Calculated properties

rev-vdW-DF2 + harmonic transition-state theory gives H diffusion toward the bulk at the W(100) surface (θ_H = 1.2 atoms/nm², lowest subsurface minimum ≤ 2.15 Å deep → lowest minimum 2.15–4.3 Å deep, tunneling excluded) (remark: this method missed its lab check) a log10 k (k in s⁻¹) at 200 °C of 8.9, a log10 k (k in s⁻¹) at 300 °C of 9.7 and a log10 k (k in s⁻¹) at 400 °C of 10.2.